First-principles data

a C vacancy with 4 N in place of 4 Si beside it near the interface of SiO2 on the polar faces of 4H-SiC, 3.8 Å into the 4H-SiC from interface 1, the Si face, (0001), of 4H-SiC against SiO2 | DFT-HSE06 (remark: one site in one model; includes a wider rearrangement of the stack; this method missed its lab check) | thermodynamic transition level ε(+3/+2) relative to the 4H-SiC valence band maximum: 0.27 eV | thermodynamic transition level ε(+2/+1) relative to the 4H-SiC valence band maximum: 0.91 eV | thermodynamic transition level ε(+1/0) relative to the 4H-SiC valence band maximum: 1.94 eV | thermodynamic transition level ε(0/-1) relative to the 4H-SiC valence band maximum: 2.75 eV